DFT results

Within PET-OMAD-S (machine-learned potential), ordered SnS1.5Se0.5 (Ima2, No. 46) is found to have a ΔH_f of -0.41 eV/atom.
Within DFT-PBE, the (0001) surface of Zr3N2 (R-3c) (5.2 Å film) is found to have a work function of 4.44 eV.
Silicon at the germanium position in alpha-cristobalite GeO2 (1 in 8) was studied in DFT-PBE, where its calculated largest E_g near the Fermi energy equals 3.327 eV and its calculated HOMO-LUMO gap equals 3.327 eV. As measured, undoped GeO2 (rutile, P42/mnm) has a band gap of 4.68 eV.
Manganese at the chromium position in C15 NbCr2 (1 in 16) was studied in DFT (r2SCAN), where its ΔE_sub equals 0.03 eV.